Calculated properties

When Ir2V3Ti3 [R32, rhombohedral] is calculated with PBEsol+SOC, the DOS within ~0.2 eV of E_F is 0.878 states/eV per atom.
We ran r2SCAN meta-GGA on Pt3IrW4 [Fmm2, orthorhombic] and found that its DOS within ~0.2 eV of E_F is 0.498 states/eV per atom.
We ran DFT (PBEsol) on Al3Cu2Pt [P4/mmm, tetragonal] and found that its DOS within ~0.2 eV of E_F is 0.247 states/eV per atom.
We ran r2SCAN+rVV10 on Ba2PtPdSn4 [Amm2] and found that its DOS within ~0.2 eV of E_F is 0.354 states/eV per atom.